SG4 run on HfNbTi3C5 (space group R3m), neutral H interstitial, 40-atom cell finished: density of states within about 0.4 eV of the Fermi level = 0.234 states/eV per atom
DFT (PBEsol) run on samarium oxysulfide (space group #164) finished: density of states within about 0.4 eV of the Fermi level = 2.766 states/eV per atom, spin polarisation near the Fermi level = 100 %, largest spin moment on one atom = 5.046 μB
DFT (r2SCAN) run on D03-ordered triiron aluminide, Zn substitutional on Fe (next to 8 Fe), sublattice concentration 1/24 finished: density of states within about 0.4 eV of the Fermi level = 0.748 states/eV per atom, spin polarisation near the Fermi level = -53.80 %, largest spin moment on one atom = 2.690 μB
DFT (r2SCAN) run on HfCo5 (space group #216), neutral vacant Hf site, 24 atoms per supercell finished: density of states within about 0.4 eV of the Fermi level = 1.029 states/eV per atom, spin polarisation near the Fermi level = -65.22 %, net spin moment of the cell = 33.04 μB, largest spin moment on one atom = 2.026 μB
r2SCAN+SOC run on Hf2Nb2In (space group #139), Zn substitutional on In, sublattice concentration 1/5 finished: density of states within about 0.4 eV of the Fermi level = 0.857 states/eV per atom
DFT (r2SCAN) run on TiNbWCo9 (space group #38), Al substitutional on Co (next to 8 Co, 2 Nb and 2 W), sublattice concentration 1/18 finished: density of states within about 0.4 eV of the Fermi level = 0.746 states/eV per atom
DFT (PBEsol) run on La2AgAl7 (space group #115) finished: density of states within about 0.4 eV of the Fermi level = 0.381 states/eV per atom
DFT (PBEsol) run on NbCo2 (space group #227), Na substitutional on Nb, sublattice concentration 1/8 finished: density of states within about 0.4 eV of the Fermi level = 1.430 states/eV per atom, spin polarisation near the Fermi level = -5.18 %, largest spin moment on one atom = 0.206 μB
hybrid DFT (HSE06) run on Mg6LaSc (space group P4/mmm), W substituting for Sc, 1 in 4 finished: density of states within about 0.4 eV of the Fermi level = 0.482 states/eV per atom
DFT (r2SCAN) run on Ga5N4As (space group R3m), C substituting for N (site 2 of 4), 1 in 16 finished: density of states within about 0.4 eV of the Fermi level = 0.057 states/eV per atom
DFT (PBEsol) run on SnSi3 (space group P3m1), Ge substituting for Si (site 3 of 9), 1 in 27 finished: density of states within about 0.4 eV of the Fermi level = 0.139 states/eV per atom
rev-vdW-DF2 run on Au2Cu3InSn6 (space group #148), neutral In antisite on the Au site, 24 atoms per supercell finished: density of states within about 0.4 eV of the Fermi level = 0.390 states/eV per atom